DFT results

1. beta-Ga2O3 (space group C2/m), Se on O's site, charge +1, spin 1/2, on the O site with 3 Ga at a mean 1.91 Å, about C1 symmetry, nucleus: Ga with 5 O at 1.92 to 2.14 Å and 1 Se at 2.40 Å, 2.4 Å from the atom with the most spin: DFT-HSE06 (remark: this charge is never the stable one) ⁶⁹Ga nuclear quadrupole coupling eQV_zz/h -14.0 MHz, EFG asymmetry parameter η 0.68, net spin within the atom's Voronoi cell 0.000 electrons, integrated s spin density inside the atomic PAW sphere -0.002 electrons, p-orbital spin population in the atom's PAW sphere -0.003 electrons, integrated d spin density inside the atomic PAW sphere 0.001 electrons
2. wurtzite gallium nitride, $\mathrm{F_{N}}$-$\mathrm{Fe_{Ga}}$ complex, charge +1, spin 2, about Cs symmetry, nucleus: Ga with 4 N at 1.94 to 1.95 Å, 3.01 Å from the atom with the most spin, mean of 2 alike: PBEsol on HSE06 geometries ⁶⁹Ga nuclear quadrupole coupling eQV_zz/h -2.76 MHz, net spin within the atom's Voronoi cell 0.012 electrons